* GeN in Pnnm: PET-OMat-S (machine-learned potential) enthalpy of formation -0.01 eV atom⁻¹